Computed values

La6Al2O (Fm-3m) by r2SCAN -> n(O 2p) per atom summed over filled states 4.6, occupied O 2p band centre relative to E_F -5.60 eV
CrMnCoSi (chromium manganese cobalt silicide) (No. 216) by r2SCAN -> ratio of absorption cross-section to particle volume for a small sphere suspended in water at wavelengths of 400 to 700 nm 8.3 μm²/μm³, ratio of absorption cross-section to particle volume for a small sphere suspended in water at wavelengths of 700 to 1350 nm 3.2 μm²/μm³
AcTh2GeN5 (No. 140) by r2SCAN shifted to the HSE06 gap -> long-wavelength refractive index 2.68, high-frequency dielectric constant ε_∞ 7.16, 589 nm refractive index 2.82, long-wavelength birefringence 0.033, refractive-index anisotropy at 589 nm 0.046, ν_d 15
Ta3Nb2W3 (Immm) by r2SCAN -> average QTAIM atomic volume of Ta 16.0 Å^3, average QTAIM atomic volume of Nb 15.4 Å^3, average QTAIM atomic volume of W 19.3 Å^3
MgHgSi2P4 (I-4) by r2SCAN shifted to the HSE06 gap -> long-wavelength refractive index 3.06, high-frequency dielectric constant ε_∞ 9.39, 589 nm refractive index 3.48, long-wavelength birefringence 0.061, refractive-index anisotropy at 589 nm 0.065, direct absorption edge (α = 1 μm⁻¹) 2.41 eV
CuHfSnS4 (copper hafnium tin sulfide) (No. 74) by r2SCAN -> formation enthalpy -0.98 eV/atom
C16H20Br4CdN6O8 (No. 2) by r2SCAN+rVV10 -> E_hull 267 meV per atom, atomization energy per atom 4.54 eV/atom, ρ_calc 2.35 g/cm^3
Ba4GeAs4 (No. 218) by r2SCAN+rVV10 -> bulk modulus divided by modulus of rigidity 1.86, longitudinal sound velocity v_L 3.72 km/s, S-wave velocity V_S 2.08 km/s, average elastic wave velocity v_m 2.32 km/s, Debye temp. 214 K, minimum lattice contribution to the thermal conductivity 0.42 W/m·K